Simulation summary

According to DFT-r2SCAN, cubic Ti3Mn8Sn5 [Pm-3m] has a ρ of 7.18 g/cm3, an E_hull (compound itself excluded from the hull) of 37 meV per atom, a cohesion energy of 3.66 eV atom⁻¹ and a density of states at the Fermi level of 0.32 per eV per atom. At the DFT-r2SCAN level, tetragonal Tl2MoSe4 [I-42m] shows a magnetic moment per atom of 0.0 μB per atom. According to r²SCAN+rVV10, orthorhombic Ba4As2Te [Pnma] has a volume per atom of 40 Å³/atom. According to r²SCAN+rVV10, Eu(SH)Br [P63mc] has a bulk elastic modulus of 15 GPa. According to DFT-r2SCAN, monoclinic Cr3Co6NiH10 [C2/m] has a largest local moment of 2.42 Bohr magnetons, a saturation magnetization of 0.00 T and an absolute spin polarisation at the Fermi level of 0.00 %. At the DFT-r2SCAN level, GdLuY2RuBr5 [P1] shows a ρ of 5.67 g/cm3, an E_hull (compound itself excluded from the hull) of 30 meV per atom and a cohesion energy of 4.53 eV atom⁻¹. According to DFT-r2SCAN, In2O3 [P42/nmc] has a calculated band gap E_g of 1.2 eV. Measurements on In2O3 (bixbyite, Ia-3) find a band gap of 2.9 eV (direct). At the r²SCAN+rVV10 level, rhombohedral Sn3SbAs [R-3m] shows a formation energy from the elements of 0.0 eV atom⁻¹.